Computed values

RuTlF₆ (No. 166)
functional: SevenNet-0 (machine-learned potential)
remark: without LO-TO splitting
highest-frequency Γ mode without LO–TO splitting: 578 cm-1

Y₂Ni₃Cu(101̄0) surface (No. 194), film thickness 8.8 Å
functional: HSE06
remark: doubtful: it includes the strain energy of another functional's geometry
γ_surf: 1.31 J/m²

Hg₃SSe₂(010) surface (No. 9), film thickness 12.8 Å
functional: HSE06
remark: doubtful: it includes the strain energy of another functional's geometry
γ_surf: 0.16 J/m²

KRhSe₂(101̄0) surface (No. 164), film thickness 9.9 Å
functional: evGW0@r²SCAN
calculated energy band gap: 1.51 eV

Ti₃TaGa₂C₂ (No. 156)
functional: HSE06
mean density of states in a window of roughly ±0.4 eV centred on E_F: 0.257 states/eV per atom

ScTa₂Ru (No. 71)
functional: r2SCAN
V/N: 17.4 A^3/atom

Y₃Ru₂Au(110) surface (No. 123), film thickness 12.0 Å
functional: MS0
calculated energy band gap: 0.00 eV

Ti₂Ta₂AlC₃ (No. 156)
functional: r2SCAN
lattice constant a: 3.096 Å
unit-cell edge length c: 23.85 Å

Ba3CaMg2 (P4/mmm)
functional: r²SCAN+SOC
mean density of states in a window of roughly ±0.2 eV centred on E_F: 1.059 states/eV per atom

CoPd₂Ni₅(001) surface (No. 71), film thickness 22.5 Å
functional: r²SCAN+rVV10
magnetization M: 0.78 μ_B/atom

La2GaAl2Ge (P-6m2), (11-20) surface, 6.5 Å film
functional: optB88-vdW
work function Φ: 3.47 eV

MgNi₂AsO₆ (No. 146), As-site Te, substitution level 1/4
functional: PBEsol
mean density of states in a window of roughly ±0.4 eV centred on E_F: 0.252 states/eV per atom
spin polarization ratio near the Fermi energy: 66.38 %
total spin magnetic moment of the cell: 13 μ_B
largest single-site spin moment (m_max): 1.431 μ_B

Nb₆Mn₅Ru(001) surface (No. 71), film thickness 6.5 Å
functional: r2SCAN
remark: doubtful
γ_surf: 2.30 J/m²

ZnTa₂O₆ (No. 44)
functional: r2SCAN
remark: doubtful
CBM effective mass: 0.80 mₑ

TiAl8 (I4/mmm), (001) surface, 3.9 Å film
functional: r2SCAN
work function Φ: 4.38 eV

In₃GaTe₂Se₂ (No. 6)
functional: r²SCAN+D3(BJ)
ΔH_f: -0.53 eV/atom